Calculated properties

According to DFT-HSE06, Ga2Cd2O5 in R3m (shear strain of +3.6% between the [0001] and [11-20] directions) has a calculated band gap E_g of 1.34 eV.
According to DFT-HSE06, Pd5Ag in C2/m (-1% biaxial strain in the (001) plane) has a calculated band gap E_g of 0.00 eV.
At the HSE12s level, Mn3CoFe2 in P2/m shows a calculated band gap E_g of 0.00 eV.
At the DFT-PBEsol level, Nb3W2Mo3 in Immm shows a calculated band gap E_g of 0.00 eV.
At the HISS level, RhFeMnGe in F-43m shows a calculated band gap E_g of 0.00 eV.
According to DFT-HSE06, ordered Be2MgSe0.5Te2.5 in Cm has a calculated band gap E_g of 2.94 eV.
In experiments on unstrained SrGa2O4 (phase not stated), the optical gap is 4.7 eV (optical absorption). According to MN12-SX, strontium gallate (SrGa2O4) in Pnma (lattice fixed to that of CaGa2O4) has a calculated band gap E_g of 5.50 eV.
According to N12-SX, Sn2NbS6 in C2/m has a calculated band gap E_g of 0.00 eV.